Computed values

Compound & Symmetry & System & Theory & Remark & Result \\
\hline
orthorhombic Mo₃S₈V & Pmm2 & - & HSE12s & - & average DOS within approximately ±0.4 eV of the Fermi level 0.186 states/eV per atom \\
trigonal Al₂IrNi₃Ru₆ & P3m1 & - & AM05 & - & average DOS within approximately ±0.4 eV of the Fermi level 1.256 states/eV per atom \\
tetragonal HfIrMnRh & P4̄2m & cell parameters taken from HfMnRhFe & DFT-PBEsol & - & average DOS within approximately ±0.4 eV of the Fermi level 0.554 states/eV per atom; spin polarisation in the vicinity of the Fermi level -7.65 %; largest single-site spin moment (m_max) 3.617 μB \\
HfW4Si3C8 & P3m1 & +3% biaxial strain in the (0001) plane & vdW-DF3-opt1 & - & average DOS within approximately ±0.4 eV of the Fermi level 0.495 states/eV per atom \\
trigonal S₆Se₄SnTi₄ & P3m1 & external pressure of 0.5 GPa & rev-vdW-DF2 & - & average DOS within approximately ±0.4 eV of the Fermi level 0.316 states/eV per atom \\
orthorhombic Ta₄VW & Pmma & - & LAK & - & average DOS within approximately ±0.4 eV of the Fermi level 1.138 states/eV per atom \\
trigonal AlAsGa₅N₅ & P3m1 & - & rev-vdW-DF2 & - & average DOS within approximately ±0.4 eV of the Fermi level 0.132 states/eV per atom \\
tetragonal AgAuCu₄Y₆ & I4/mmm & - & PBEsol+SOC & - & average DOS within approximately ±0.4 eV of the Fermi level 0.726 states/eV per atom \\
trigonal ordered PtS₀.₂Se₀.₈Te & P3m1 & - & HSE06+D3(BJ) & - & average DOS within approximately ±0.4 eV of the Fermi level 0.308 states/eV per atom \\
TaWRh4Ni2 & C2 & - & DFT-PBEsol & - & average DOS within approximately ±0.4 eV of the Fermi level 0.640 states/eV per atom; ΔE relative to the Amm2 configuration 1.488 meV atom⁻¹ \\
orthorhombic AgCu₄Ga₂LiS₈ & Amm2 & (010) in-plane biaxial strain of +1% & DFT (r2SCAN) & - & average DOS within approximately ±0.4 eV of the Fermi level 0.647 states/eV per atom; strain-induced change in total energy 1.065 meV atom⁻¹; half-trace of the in-plane stress tensor (compression negative) 0.864 GPa \\
tetragonal Br₄Cl₂Rb₂V & I4/mmm & uud state & DFT-PBEsol & - & average DOS within approximately ±0.4 eV of the Fermi level 0.451 states/eV per atom; spin polarisation in the vicinity of the Fermi level 31.87 %; largest single-site spin moment (m_max) 1.044 μB; E − E(FM start) 18.09 meV per V atom \\
HfSc5Ru8In2 & P2/m & - & optB86b-vdW & - & average DOS within approximately ±0.4 eV of the Fermi level 0.839 states/eV per atom \\
orthorhombic ordered LaCuAs₀.₇₅P₀.₂₅ & Imm2 & external pressure of 3 GPa & DFT-PBEsol & - & average DOS within approximately ±0.4 eV of the Fermi level 0.620 states/eV per atom \\
trigonal ordered Hf₀.₆Ti₀.₄Se₁.₈Te₀.₂ & P3m1 & -1.5% axial strain in the [112̄0] direction & OFR2 & doubtful: the average over energy may be far from the value at the Fermi level itself, and can even change the other way & average DOS within approximately ±0.4 eV of the Fermi level 0.230 states/eV per atom \\
nine-layer rhombohedral BaO₃Ru & - & +0.75% axial strain in the [11̄00] direction & DFT (LDA) & - & average DOS within approximately ±0.4 eV of the Fermi level 0.606 states/eV per atom \\
triclinic AgAuTe₈Tl₂ & P1̄ & - & hybrid DFT (HSE06) & - & average DOS within approximately ±0.4 eV of the Fermi level 0.355 states/eV per atom \\
orthorhombic AgCu₆Ni₂Sn₃ & Imm2 & external pressure of 10 GPa & SG4 & - & average DOS within approximately ±0.4 eV of the Fermi level 0.374 states/eV per atom \\
monoclinic AgAuMo₁₆ & C2/m & +1.6% strain along [100], no Poisson relaxation & hybrid DFT (HSE06) & - & average DOS within approximately ±0.4 eV of the Fermi level 0.667 states/eV per atom \\
tetragonal AlAu₆Ru & P4/mmm & - & TASK & - & average DOS within approximately ±0.4 eV of the Fermi level 0.468 states/eV per atom; largest single-site spin moment (m_max) 1.773 μB \\
HfTiTa2Si8 & P2 & +2.25% shear strain between [001] and [010] & DFT-PBEsol & - & average DOS within approximately ±0.4 eV of the Fermi level 0.271 states/eV per atom; strain-induced change in total energy 2.334 meV atom⁻¹; shearing stress 2.233 GPa \\
monoclinic AsCo₃P₂Sc₆ & C2 & - & DFT (r2SCAN) & - & average DOS within approximately ±0.4 eV of the Fermi level 0.660 states/eV per atom \\
monoclinic Co₂Lu₄Sn₅ & C2/m & - & DFT-PBEsol & - & average DOS within approximately ±0.4 eV of the Fermi level 0.601 states/eV per atom \\
tetragonal CoPt₇ & I4/mmm & cell parameters taken from Rh₇Co & DFT (r2SCAN) & - & average DOS within approximately ±0.4 eV of the Fermi level 0.985 states/eV per atom; largest single-site spin moment (m_max) 2.260 μB \\
orthorhombic Hg₆S₂SeTe₃ & Pmmm & - & mBEEF & - & average DOS within approximately ±0.4 eV of the Fermi level 0.448 states/eV per atom \\
trigonal Al₂Co₇ & P3̄m1 & FM & DFT (r2SCAN) & - & average DOS within approximately ±0.4 eV of the Fermi level 0.825 states/eV per atom; spin polarisation in the vicinity of the Fermi level -62.92 %; largest single-site spin moment (m_max) 2.062 μB \\
orthorhombic Cu₂GeSTe₃Zn & Amm2 & external pressure of 1.5 GPa & DFT (r2SCAN) & - & average DOS within approximately ±0.4 eV of the Fermi level 0.304 states/eV per atom \\
hexagonal Ba₅Ga₆ & P6̄m2 & cell parameters taken from Ba₅Al₆ & LDA+SOC & - & average DOS within approximately ±0.4 eV of the Fermi level 0.644 states/eV per atom \\
rhombohedral CuGa₄MnSe₈ & R3m & - & DFT-PBEsol & - & average DOS within approximately ±0.4 eV of the Fermi level 0.301 states/eV per atom; spin polarisation in the vicinity of the Fermi level -14.02 %; largest single-site spin moment (m_max) 3.336 μB \\
trigonal NbSe₈Sn₂Ti & P3m1 & cell parameters taken from TiSn₂NbS₈ & optB88-vdW & - & average DOS within approximately ±0.4 eV of the Fermi level 0.335 states/eV per atom \\
triclinic C₃MoTaTi₂ & P1 & - & hybrid DFT (HSE06) & - & average DOS within approximately ±0.4 eV of the Fermi level 0.294 states/eV per atom \\
orthorhombic GeHf₂Se₈Zr & Cmmm & - & rSCAN & - & average DOS within approximately ±0.4 eV of the Fermi level 0.380 states/eV per atom \\